Calculated properties

We ran rMS-RPBEl on CoPdTi₂ (space group Pm, monoclinic) (remark: doubtful: it includes the strain energy of another functional's geometry) and found that its heat of formation is -0.42 eV atom⁻¹.
When Cd₃Mg₃Se₂Te₄ (space group P3m1, trigonal) is calculated with DFT (LDA) (remark: doubtful: it includes the strain energy of another functional's geometry), the heat of formation is -0.67 eV atom⁻¹.
We ran DFT-r2SCAN on Cs₂Li₂NiPdSe₄ (space group Pmm2, orthorhombic) and found that its heat of formation is -0.84 eV atom⁻¹.
We ran r2SCAN+rVV10 on AgCr₄S₈Zn (space group F4̄3m, cubic) and found that its heat of formation is -0.99 eV atom⁻¹.
We ran PET-OMat-S (machine-learned potential) on MoFe7 (space group P-6m2) and found that its heat of formation is 0.10 eV atom⁻¹.
When Li6PO5F (space group F-43m) is calculated with DFT-PBEsol, the heat of formation is -2.32 eV atom⁻¹.
We ran MACE-MPA-0 (machine-learned potential) on AgAu₃Bi₄O₈ (space group R3̄m, rhombohedral) and found that its heat of formation is -0.85 eV atom⁻¹.
When Se₅SrY₄ (space group R3̄m, rhombohedral) is calculated with PET-OMat-S (machine-learned potential), the heat of formation is -1.82 eV atom⁻¹.
When GeNaP (space group R3m, rhombohedral) is calculated with DFT-PBEsol, the heat of formation is -0.30 eV atom⁻¹.
When Co₄FeSi₂ (space group R3̄m, rhombohedral) is calculated with PET-OMat-S (machine-learned potential), the heat of formation is -0.32 eV atom⁻¹.
When Sn6SSe3Te2 (space group P3m1) is calculated with DFT-PBEsol, the heat of formation is -0.38 eV atom⁻¹.
When IrMoScTa (space group F4̄3m, cubic) is calculated with RPA@PBEsol (remark: doubtful: it includes the strain energy of another functional's geometry), the heat of formation is -0.47 eV atom⁻¹.
We ran TM on CrNi₃ (space group Pmmm, orthorhombic) (remark: doubtful) and found that its heat of formation is 0.04 eV atom⁻¹.
When Cd₂Ge₂O₇Zn (space group P4̄2₁m, tetragonal) is calculated with DFT-r2SCAN, the heat of formation is -1.58 eV atom⁻¹.
When C₄MoV₃ (space group Imma, orthorhombic) is calculated with DFT-r2SCAN, the heat of formation is -0.42 eV atom⁻¹.
We ran DFT-HSE06 on GeSi₅Ti₃ (space group C2, monoclinic) and found that its heat of formation is -0.53 eV atom⁻¹.